1. Sn3Se2Te [Immm], (100) surface, 6.5 Å film: DFT-PBEsol work function 4.23 eV